## InAlP2 in P-4m2, under biaxial strain of +3% in the (100) plane, other dimensions fixed
GW (G0W0 from HSE06) results
calculated E_gap: 2.10 eV
observed: Al0.5In0.5P (alloy, F-43m): smallest direct gap = 2.61 eV (film, 6e+17 carriers per cm³, p-type cladding layer in laser structure, photoreflectance)

## MgSn2As2 in C2/m
DFT-HSE06 results
calculated E_gap: 0.00 eV

## CdHg3Te4 in I-42m, on the lattice of MgHg3Te4
DFT-HSE06 results
calculated E_gap: 0.31 eV

## InAlSb2 in R3m
DFT-HSE06 results
calculated E_gap: 1.02 eV

## CaSc3N in Pm-3m
DFT (LDA) results
calculated E_gap: 0.00 eV

## InSbS4 in P2/m
r²SCANh results
calculated E_gap: 1.10 eV

## BaCaZnAu2 in I-4m2
HSE12s results
calculated E_gap: 0.00 eV

## Ca2Ge2TeSe3 in Pm
DD-r²SCANH results
calculated E_gap: 2.01 eV

## HfTi5C3N3 in P4mm
MS-B86bl results
calculated E_gap: 0.00 eV

## MgIn5O8 in F-43m
HISS results
calculated E_gap: 0.00 eV

## ScAlN2 in P3m1, -1.5% uniaxial strain along [11-20]
GW (G0W0 from r²SCAN) results
calculated E_gap: 4.46 eV

## HgHfCl6 in R-3, +4.5% [0001] uniaxial strain, lateral dimensions fixed
DFT (LDA) results
calculated E_gap: 1.92 eV